crystal, functional, result
Pm-3m TbHg(111) on R-3m GaGeTe(0001), r²SCAN+rVV10, minimum atom–atom distance between film and substrate 2.96 Å; interfacial dipole -1.87 eV
cubic indium oxide (100) with a cubic barium sulfide (100) overlayer, r²SCAN+rVV10, minimum atom–atom distance between film and substrate 2.45 Å
P4/mbm Hf3Si2(100) on F-43m ZnS(110), r²SCAN+rVV10, minimum atom–atom distance between film and substrate 2.34 Å; interfacial dipole -1.32 eV
"cubic copper(I) iodide (100) with a δ-Ni₂Si(001) overlayer, coincidence cell 2", r²SCAN+rVV10, minimum atom–atom distance between film and substrate 2.34 Å; interfacial dipole -0.139 eV
cubic sodium bromide (100) with a cubic rhodium silicide (100) overlayer, r²SCAN+rVV10, minimum atom–atom distance between film and substrate 2.98 Å; interfacial dipole 0.926 eV
silica(001) (P4₁2₁2) with a cubic titanium nitride (100) overlayer, r²SCAN+rVV10, minimum atom–atom distance between film and substrate 1.82 Å
orthorhombic magnesium heptaboride (010) with a tetragonal Mo₃B₂(100) overlayer, r²SCAN+rVV10, minimum atom–atom distance between film and substrate 1.89 Å; interfacial dipole 1.34 eV
Fm-3m HfB12(110) on F-43m ZnS(110), r²SCAN+rVV10, minimum atom–atom distance between film and substrate 1.91 Å
rhombohedral lanthanum aluminate (01-12) with a cubic potassium nickel trifluoride (100) overlayer, r²SCAN+rVV10, minimum atom–atom distance between film and substrate 1.90 Å
rhombohedral IGZO(11-20) with a hexagonal lanthanum(0001) overlayer, r²SCAN+rVV10, minimum atom–atom distance between film and substrate 2.22 Å; interfacial dipole -0.619 eV
cubic strontium oxide (100) with a cubic ytterbium(100) overlayer, r²SCAN+rVV10, minimum atom–atom distance between film and substrate 2.38 Å; interfacial dipole 2.79 eV
cubic rubidium iodide (100) with a cubic scandium dodecaboride (100) overlayer, r²SCAN+rVV10, minimum atom–atom distance between film and substrate 3.16 Å; interfacial dipole 1.27 eV